Calculations on the (001) orthorhombic TaCa₂Na₃O₆ surface (space group Fddd, #70) (4.9 Å slab) with r²SCAN yield a calculated minimum vertical band gap of 2.656 eV.
With HSE06, we obtain for cubic ordered In₀.₂₅Ga₀.₇₅As (space group Pm3̄m, #221) a near-Fermi-level density of states (DOS, window half-width ≈ 0.4 eV) of 0.411 states/eV per atom.
With r²SCAN, we obtain for cubic AlCo₂Mo (space group Fm3̄m, #225) a magnetic moment of 0.75 Bohr magnetons per atom.
Calculations on Ba2Fe2OSe2F2 (space group I4/mmm) with PBEsol yield a magnetic moment of 0.88 Bohr magnetons per atom.
With HSE06, we obtain for a neutral vacant H site (site 3 of 3) in monoclinic MnC₆N₆H₈O₂ (space group C2/m, #12) (relative to the pure elements, supercell of 46 atoms) (remark: doubtful: it includes the strain energy of another functional's geometry) a formation energy of 2.12 eV.
Calculations on a neutral H interstitial in LiF2H (space group P63/mmc) (32-atom cell) with PBEsol (remark: doubtful: two programs disagree under PBEsol) yield a largest on-site spin moment of 0.370 μ_B.
Calculations on the (0001) trigonal In₆Au₇Sb₂ surface (space group P3̄m1, #164) (18.7 Å slab) with r²SCAN+SOC yield an E_vac − E_F of 3.99 eV.
Calculations on the (010) monoclinic MoTa surface (space group C2/m, #12) (4.5 Å slab) with HISS+SOC (remark: doubtful: it includes the strain energy of another functional's geometry) yield a surface energy γ of 3.22 J/m^2.
Calculations on neutral antisite Zr on the Hf sublattice (next to 3 C and 3 N) in monoclinic Zr₃Hf₃CN₃ (space group Cm, #8) (30-atom host supercell) with HISS yield a near-Fermi-level density of states (DOS, window half-width ≈ 0.4 eV) of 0.330 states/eV per atom.
Calculations on the (100) tetragonal InPt₂Ti₂ surface (space group P4/mbm, #127) (7.4 Å slab) with r²SCAN yield an E_vac − E_F of 4.19 eV.
Calculations on the (010) rhombohedral SnGeSeTe surface (space group R3m, #160) (4.2 Å slab) with PBEsol yield an electron affinity of 3.92 eV.
Calculations on BaZn2AlGe (space group I4mm) with rev-vdW-DF2 yield a near-Fermi-level density of states (DOS, window half-width ≈ 0.4 eV) of 0.331 states/eV per atom.